DFT (r2SCAN) predicts that Cd2GeSe4 (Aem2, orthorhombic) has an E_form of -0.49 eV per atom.

DFT-PBEsol predicts that Fe2Co2Sn (R-3m) has an E_form of 0.01 eV per atom.

hybrid DFT (HSE06) predicts that Pb2HgO2Cl2 (C2/m, monoclinic) (+2.4% biaxial strain in the (010) plane, other dimensions held) has a theoretical bandgap of 3.39 eV.

MACE-MPA-0 (machine-learned potential) gives MgAl2GeO6 (R-3) a mean atomic volume of 10.3 Å³ per atom.

DFT (r2SCAN) predicts that ScAgGe2 (P4/nmm) has an E_form of -0.34 eV per atom.

SevenNet-l3i5 (machine-learned potential) gives Sr2RhZn (Amm2, orthorhombic) a lowest zone-center optical phonon frequency (negative if imaginary) of 66.27 1/cm.

PET-MAD-S 1.6+D3(BJ) (machine-learned potential) predicts that In4GaAlAs6 (Cm, monoclinic) (+1.6% biaxial strain in the (001) plane) has a ΔE vs. the undeformed cell of 4.993 meV/atom and an average of the two in-plane principal stresses (tension taken as positive) of 1.881 GPa.

hybrid DFT (HSE06) gives NbMo2CrN2 (P4mm, tetragonal) (+1% biaxial strain in the (001) plane) (remark: doubtful) a maximum local spin moment of 2.669 Bohr magnetons.

rev-vdW-DF2 predicts that PdAs2F12 (P-1, triclinic) has a mean atomic volume of 13.7 Å³ per atom.

DFT (r2SCAN) predicts that Sr3TiFe2O9 (P4/mmm, tetragonal) has a refractive index n (λ = 589 nm) of 2.782, a refractive index n (λ = 193 nm) of 1.421 and an optical constant k at λ = 193 nm of 0.787.

PET-MAD-S 1.6 (machine-learned potential) predicts that TlInCdGeS4 (I222) has a lowest zone-center optical phonon frequency (negative if imaginary) of -30.87 1/cm.

DFT (LDA) gives CaSbS3 (R-3) a mean atomic volume of 24.5 Å³ per atom.